DFT results

When the reaction Ge2H6(g) → Ge2H5* + H* (dissociative adsorption) at two neighbouring rebonded atoms at a step's foot (bare Si and bare Si) on clean Si(001)-2×1 with rebonded SB steps (4.73 nm² cell) is calculated with HSE06-D3(BJ)//r2SCAN+rVV10 (remark: r2SCAN+rVV10 missed its lab check on barriers; a structure isn't fully relaxed; the steps were kept buckled, though a level form with spins is lower in some methods), the reverse activation energy is 2.12 eV. We ran RPBE//r2SCAN+rVV10 on the etch step (*NH)(*O)2SiF + H(g) → (*O)2SiHF + *NH• (H• breaking the Si-N back bond, from the Si side; NH in place of one of the site's O neighbours) on silanol-terminated alpha-cristobalite SiO2 (101) surface, 4.9 OH nm⁻², all single silanols (lateral cell area of 1.63 nm²) (remark: r2SCAN+rVV10 missed its lab check on barriers; semilocal DFT tends to lower or remove radicals' barriers; the product is barely a minimum; the saddle may be that of another motion) and found that its reverse activation energy is 0.03 eV. We ran RPBE//r2SCAN+rVV10 on the reaction H* + H* → H2(g) (recombinative desorption) at the two atoms of the upper terrace's last dimer (Si-H and Ge-H) on rebonded SB-stepped Si(001)-2×1 surface (otherwise bare) (4.73 nm² slab cell) (remark: r2SCAN+rVV10 missed its lab check on barriers; a structure isn't fully relaxed; its electronic state is in doubt; the steps were kept buckled, though a level form with spins is lower in some methods) and found that its reverse activation barrier measured from the adsorbed final state is 0.60 eV.